Computed values

Calculations on LaYAl2O6 in R32 with DFT-PBE yield a lattice parameter along the a axis of 5.362 angstrom, a cell parameter along the c axis of 13.00 angstrom, a ρ of 5.813 g/cm^3 and a mean nearest-neighbour (NN) spacing of 2.003 angstrom.